Simulation summary

HSE06 + one-dimensional multiphonon theory predicts that Ge on N's site in wurtzite GaN in P63mc (net spin 1 μB at charge 0 and 0 μB at charge -1) (remark: other routes probably dominate; such values missed their lab check badly, and real capture can be far faster) has a direct multiphonon capture cross-section at 300 K (electron capture at charge 0) of 9.8e-22 cm², a direct multiphonon capture cross-section at 150 K (electron capture at charge 0) of 4.4e-22 cm², a direct multiphonon capture cross-section at 450 K (electron capture at charge 0) of 2.4e-21 cm², a direct multiphonon capture coefficient at 300 K (electron capture at charge 0) of 2.6e-14 cm³/s and an activation energy of the capture cross-section near 300 K (electron capture at charge 0) of 0.05 eV. HSE06 + one-dimensional multiphonon theory gives gold on the silicon site (AuSi) in 4H-SiC (Si_h site, net magnetic moment 1 μB when the charge is -2 and 0 μB when it is -3) (remark: such values missed their lab check badly, and real capture can be far faster) a direct multiphonon capture cross-section at 300 K (electron capture at charge -2) of 2.4e-19 cm², a direct multiphonon capture cross-section at 150 K (electron capture at charge -2) of 2e-20 cm², a direct multiphonon capture cross-section at 450 K (electron capture at charge -2) of 8e-19 cm², a direct multiphonon capture coefficient at 300 K (electron capture at charge -2) of 4.7e-12 cm³/s and an activation energy of the capture cross-section near 300 K (electron capture at charge -2) of 0.08 eV. HSE06 + one-dimensional multiphonon theory predicts that nitrogen on the oxygen site neighboring interstitial hydrogen (N_{O}–H_{i}) in m-HfO2 (on O bonded to 3 Hf at 2.08 Å on average, magnetization 1 μB per cell at charge +3 and 0 μB per cell at charge +2, not the lowest-energy form at charge +2) (remark: one charge is never the lowest (negative U); it has rearranged away from the named sites; the pair isn't bound at some charges; the host also self-traps holes; from an extrapolated curve; the repulsion is overstated; such values missed their lab check badly, and real capture can be far faster) has a direct multiphonon capture cross-section at 300 K (hole capture at charge +2) of 1e-20 cm², a direct multiphonon capture cross-section at 150 K (hole capture at charge +2) of 2.9e-22 cm², a direct multiphonon capture cross-section at 450 K (hole capture at charge +2) of 5e-20 cm², a direct multiphonon capture coefficient at 300 K (hole capture at charge +2) of 6.7e-14 cm³/s and an activation energy of the capture cross-section near 300 K (hole capture at charge +2) of 0.11 eV. r2SCAN + one-dimensional multiphonon theory with HSE06 coupling gives a vacancy of O next to a vacancy of Zn in InGaZnO4 in P2/m (with its cations ordered, on the O site with 2 Ga + 2 Zn neighbours at a mean 1.99 Å, net spin 0 μB at charge +2 and 1 μB at charge +1, in a metastable form at charge +1) (remark: one charge is never the lowest (negative U); one charge would lose its carrier to a band; from an extrapolated curve; such values missed their lab check badly, and real capture can be far faster) a direct multiphonon capture cross-section at 300 K (hole capture at charge +1) of 7.1e-21 cm². DD-r2SCAN + one-dimensional multiphonon theory with HSE06 coupling predicts that palladium on the silicon site (PdSi) in beta-Si3N4 (M_tot = 1 μ_B at q = +1, M_tot = 2 μ_B at q = 0) (remark: the spin is unsure; such values missed their lab check badly, and real capture can be far faster) has a direct multiphonon capture cross-section at 300 K (hole capture at charge 0) of 5.6e-15 cm². HSE06 + one-dimensional multiphonon theory gives Ge on Si's site next to a vacancy of Si in diamond cubic Si in Fd-3m (net spin 0 μB at charge 0 and 1 μB at charge -1, in a metastable form at charge -1) (remark: the spin is unsure; from an extrapolated curve; such values missed their lab check badly, and real capture can be far faster) a direct multiphonon capture cross-section at 300 K (electron capture at charge 0) of 1e-15 cm², a direct multiphonon capture cross-section at 150 K (electron capture at charge 0) of 4.8e-16 cm², a direct multiphonon capture cross-section at 450 K (electron capture at charge 0) of 1.2e-15 cm², a direct multiphonon capture coefficient at 300 K (electron capture at charge 0) of 2.1e-08 cm³/s and an activation energy of the capture cross-section near 300 K (electron capture at charge 0) of 0.02 eV.